| Compound | Space group | Case | Theory | Remark | Deepest-level depth for C [eV] | C acceptor level above the valence band maximum [eV] |
|---|---|---|---|---|---|---|
| CdIn2SiAs4 | I-42m | C incorporated on the As sublattice | a hydrogen-like model (on r2SCAN+rVV10's band mass) | a hydrogen-like estimate | 0.02 | 0.02 |